Compound	Space group	Case	Functional	Remark	Theoretical band gap [eV]	observed
Cu2O	P43212	-	HSEsol	-	1.12	Cu2O (Pn-3m): band gap 2.2 eV (direct)
Al2 Ga1 N2 P1	P3m1, No. 156	-	HSE	-	0.00	-
In1 Nb6 Sn1	Pm-3, No. 200	-2% uniaxial strain parallel to [001]	GGA-PBEsol	-	0.00	-
Be1 Ge2 Mg1 P4	I-4, No. 82	(110) biaxial strain, ε = +2%	HSE	-	1.72	-
Ge1 Pb1 Si6	Amm2, No. 38	-	WC	-	0.00	-
Br1 Cl1 O2 Sc2	Pmm2, No. 25	-	LDA	-	3.24	-
Ca1 F6 Hg1 Sr1	Imm2, No. 44	-	TPSSh	-	4.36	-
Al5 N2 P2 Sb1	R3m, No. 160	+1.5% uniaxial strain parallel to [11-20]	HSE12s	-	0.00	-
As1 La2 Te1	P4/mmm, No. 123	-	MS1	-	0.00	-
LaYTl2S4	P2/m	-	MS1	-	1.97	-
monoclinic In2Ge2O7	-	-	LDA	-	1.89	band gap 4.43 eV
In4SeS3	Cm	-0.5% biaxial strain in the (100) plane	r2SCAN50	-	3.81	-
Ca2 Pb1 Sb2	Immm, No. 71	-	LDA	-	0.00	-
Ru3 Si4 W1	R3, No. 146	-	GAM	-	0.00	-
Ca3 Se4 Sn1	P4/mmm, No. 123	at a pressure of 1 GPa	vdW-DF3-opt1	-	0.32	-
Ni1 O4 S2 Ta2	Cm, No. 8	-	r2SCAN+rVV10	-	0.72	-
Al1 In3 P3 Sb1	R3m, No. 160	-	HSE	-	0.18	-
Au1 Pd1 Zr2	P4/mmm, No. 123	-	GGA-PBEsol	-	0.00	-
In3Ga2N5	Imm2	-	HSE	-	1.17	-
Ca2 Pb1 Se3 Sr1 Te1	Pm, No. 6	-	GLLB-SC	-	3.70	-
Mg2Y3Sc	P4/mmm	+1.5% uniaxial strain along [100]	HSE	-	0.00	-
Nb1 Pt1	Amm2, No. 38	+0.5% uniaxial strain parallel to [001]	r²SCAN	-	0.00	unstrained Nb1 Pt1 (phase not stated): band gap 0 eV (a metal, no gap)
Ir3 Ti1	Pm-3m, No. 221	lattice fixed to that of TiNi3	TPSS	-	0.00	-
C1 N1	Pnnm, No. 58	(010) biaxial strain, ε = +0.5%	HSE	-	5.24	-
Fe2 O7 Sb2	C2/m, No. 12	-	HSE	not the ground state	0.00	-
Hf2 S2 Se4 Ti1	P3m1, No. 156	(0001) biaxial strain, ε = -4.5%	GGA-PBEsol	-	0.00	-
NbGaBr6	R-3	-	DD-RSH-CAM	-	1.37	-
Li1 Lu1 S2	R-3m, No. 166	-	LDA	-	1.68	-
Ca1 Ni1 S2	Cmcm, No. 63	-	HSEsol	doubtful	0.61	-
H6 Na2 Pd1	Fm-3m, No. 225	-	optB88-vdW	-	2.91	-
Br6 Mg1 Na2 Sn1	R3, No. 146	-	revM11	-	8.54	-
Ag1 Cu1 Rb2 Te2	P-6m2, No. 187	lattice fixed to that of K2AgCuTe2	mBEEF	-	0.81	-